Crystal, Space group, Method, Crystal density [g/cm3], E_compound − E_competing phases [meV/atom], Cohesive energy [eV per atom], DOS at the Fermi level [per eV per atom]
Na2Mo7N12, Cm, DFT-r2SCAN, 6.10, 114, 5.12, 0.32